Simulation summary

We ran PET-MAD-S 1.6 (machine-learned potential) on Mg6SeSTe4 [C2/m] (remark: doubtful: the cell and its end members may not have kept one structure) and found that its ΔH<sub>mix</sub> relative to Mg<sub>3</sub>SeTe<sub>2</sub> (Immm) and Mg<sub>3</sub>STe<sub>2</sub> (Immm) is 0.740 meV/atom.